DFT results

V2Sc2C3 [C2/m, no. 12]; r2SCAN; formation energy from the elements -0.64 eV/atom
Sc4P3 [I-43d, no. 220]; r2SCAN; formation energy from the elements -1.46 eV/atom
Mn7Ge3O20 [Cm, no. 8]; r2SCAN; formation energy from the elements -1.91 eV/atom
Hf5O9S [P21/c, no. 14]; r2SCAN; formation energy from the elements -3.57 eV/atom